First-principles data

DFT (r2SCAN) run on O vacancy in the interfacial region of orthorhombic Hf0.5Zr0.5O2(100) on amorphous Al2O3, 5.9 Å into the orthorhombic Hf0.5Zr0.5O2 from interface 1, total charge 0, reaction: among the atoms of the O vacancy + H2, a step that breaks Zr-H and Hf-H and forms Hf-H (remark: one path at one site in one model; a more direct path may be much lower; the start was held apart, and is no minimum; a doubtful saddle; no saddle lies above both ends; not checked against measurements) finished: forward energy barrier = 0.00 eV